Computed values

Mo(110) (clean surface), ordered monolayer of the phosphonic acid C18H39O3P (R-PO(OH)2 → RPO3H* + ½ H2, R = octadecyl), 3.58 molecules per nm², 1 per cell
functional: optB88-vdW on rev-vdW-DF2 geometries
remark: not checked against measurements; noisy by about 0.05 eV
work function of the surface without the monolayer: 4.85 eV

Cu(100) (clean surface), ordered monolayer of the phosphonic acid C18H39O3P (R-PO(OH)2 → RPO3H* + ½ H2, R = octadecyl), 3.94 molecules per nm², 1 per cell
functional: optB88-vdW on rev-vdW-DF2 geometries
remark: not checked against measurements; noisy by about 0.05 eV
work function of the surface without the monolayer: 4.88 eV